Simulation summary

Cu on the Ni site at the Σ11 (113)[1-10] symmetric tilt grain boundary in fluorite NiSi2, A = 0.72 nm² per solute by r2SCAN (remark: not checked against measurements) -> energy change on moving the solute from a substitutional site in bulk NiSi2 to the most stable segregation site -0.54 eV